Computed values

compound, symmetry, theory, remark, magnetization M [μ_B/atom]
K2AlCl4F, P4/mmm, r²SCAN+rVV10, -, 0.00
BaTiOF4, Pbcm, r2SCAN, -, 0.00
potassium yttrium copper selenide (K2Y4Cu4Se9), "C2/m, No. 12", r²SCAN+rVV10, -, 0.00
rubidium potassium thallium telluride (Rb2KTlTe4), "P-6m2, No. 187", r²SCAN+rVV10, -, 0.00
intermetallic Ca3La2Pb3, "P6_3/mcm, No. 193", PBE, -, 0.00
NaCl-type terbium arsenide, -, PBE, 4f moments left out, 0.00
intermetallic Ce2RuAl3, "R-3m, No. 166", PBE, -, 0.11
silver manganese fluoride (Ag2MnF4), "I4/mmm, No. 139", r²SCAN+U, -, 0.00
K4ZnFe2GeO8, P1, r2SCAN, -, 0.00
lithium vanadium oxide (Li4V2O7), "C2/m, No. 12", r2SCAN, -, 0.00
Cr3Co2GeN, "Fd-3m, No. 227", LDA, the magnetic order is undecided, 0.00
W3Ni3Si2P, "P-62m, No. 189", r2SCAN, -, 0.00